Calculated properties

[r2SCAN on r2SCAN+rVV10 geometries] hydroxylated monoclinic HfO2(-111), with 2.3 terminal OH and 2.3 bridging OH per nm², surface O atom (bonded to H and Hf, and to Hf of the adsorbate; donating an H bond to O; 0.3 Å above the adsorbate-free surface's top heavy atom) beside intact adsorbed Hf(OMe)4, coverage 0.76 per nm² (remark: a bond of the surface opens): Bader charge of O (ground state) = -1.34 e, Bader charge of O (with the core hole, counting its charge) = -0.82 e